Calculations on [VO(OH)(H2O)4]²⁺ dissolved in water (S = 0 state in an octahedral environment) with ωB97M-V/SMD//B3LYP-D4 with no outer waters yield a Wiberg bond order between V and the oxo ligand of 2.24, a WBI of the V–O(hydroxide) bond of 1.22, a smallest Wiberg bond order among the V–OH2 bonds of 0.18 and a max. WBI(V–OH2) of 0.40.